Computed values

crystal, symmetry, case, functional, remark, "Q_vac (equilibrium, from the most stable site) [eV]"
hafnium (Hf), No. 194, V in solid solution, PBEsol on r²SCAN geometries, the same calculation in r2SCAN missed its lab check on differences between solutes, 3.07
silver (Ag), No. 225, K in solid solution, optB86b-vdW on r²SCAN geometries, the same calculation in r2SCAN missed its lab check on differences between solutes, 1.20
Al, Fm-3m, dissolved Li, r²SCAN, this method missed its lab check on differences between solutes, 1.53
gold (Au), No. 225, Al in solid solution, optB86b-vdW on r²SCAN geometries, the same calculation in r2SCAN missed its lab check on differences between solutes, 0.91